DFT results

According to HSE06+D3(BJ)//r2SCAN+rVV10, a 6-atom Nb cluster on bare monoclinic HfO2(-111) (lowest form found, unreacted with the surface) (remark: the same calculation in r2SCAN+rVV10 missed its lab check; rests on an intact structure that is metastable against reacting with the surface) has a cluster binding energy per atom vs. separated adatoms on the surface (positive = bound) of 2.21 eV. At the r2SCAN+rVV10 with HSE06 band edges + a polaron self-interaction correction level, a Sr atom occupying a Mg lattice site (Sr<sub>Mg</sub>) in MgSe<sub>2</sub>Zn (space group P-4m2) (an ordered alloy) (remark: the host's gap may be too narrow) shows a (+/0) defect level above the top of the valence band of 0.19 eV and a (+/0) defect level below the bottom of the conduction band of 2.76 eV. At the RPBE on rescaled rev-vdW-DF2 geometries level, Ga substituting for one Al atom at a depth of 2.9 Å in Al-terminated NiAl(100) (remark: the same calculation in rev-vdW-DF2 missed its lab check on pure metals) shows an impurity segregation energy, E(this site) − E(same site type 5.7 Å deep) of -0.01 eV. According to HSE06, Pd at an interstitial site (Pd<sub>i</sub>) in AsIn<sub>4</sub>P<sub>3</sub> (space group P-43m) (an ordered alloy) (remark: a lower state may be missing; less sure for a partly filled d or f shell; this method missed its lab check) has a (+/0) defect level above the top of the valence band of 0.13 eV and a (+/0) defect level below the bottom of the conduction band of 1.01 eV. At the RPBE level, vacancy-mediated Pd diffusion on the Zr sublattice in rock salt zirconium mononitride (path: the lowest for long-range travel) (remark: a rival form or path lies close; not checked against measurements) shows an activation volume for migration (positive when the barrier increases with pressure) of 4.4 Å³, a strain derivative of the migration barrier for biaxial strain in the (001) plane (tensile positive), minimum over orientations of -136 meV/%, a maximum ∂E<sub>m</sub>/∂ε<sub>biax</sub> over orientations, (001) plane, tensile strain positive of -79 meV/%, a (∂E<sub>m</sub>/∂ε)_min over orientations, uniaxial stress along [100], tension positive of -56 meV/% and a (∂E<sub>m</sub>/∂ε)_max over orientations, uniaxial stress along [100], tension positive of -14 meV/%. According to HSE06 ΔSCF on r2SCAN+rVV10 geometries, a C atom (bonded to 2 H, N and C; C-N 1.50 Å, C-C 1.52 Å; one of 2 alike) of intact adsorbed SiH2(NEt2)2 on amorphous InGaZnO<sub>4</sub> with 6.9 OH groups/nm² (coverage 0.43 per nm²) (remark: not checked against measurements; one small patch, and a learned potential made the glass; the surface is metastable, as it has a lower form; at best metastable, as a reacted form is lower; a bond of the surface opens) has a C 1s BE shift vs. the C bonded to C, N and 2 H in bis(diethylamino)silane vapour of -0.81 eV. According to r2SCAN-D4/SMD//B3LYP-D4 with no outer waters, the aqueous conversion of [WO(C6H4O2)2(OH)]⁻ (distorted octahedral, singlet, ligand bound by 4 phenolic O) to [WO2(C6H4O2)(C6H5O2)(H2O)]⁻ (octahedral, singlet, ligand bound by 3 phenolic O, protonated at phenolic O) (balanced by liquid water; ligand, in any protonation state: catecholate) (remark: not checked against measurements) has a standard ΔG at 25 °C of 20.2 kJ/mol. According to rev-vdW-DF2 on r2SCAN+rVV10 geometries, one O2 molecule on free-standing graphene with a divacancy (in its physisorption well) (remark: the molecule can also react with the sheet) has a net spin moment of 2 μ_B.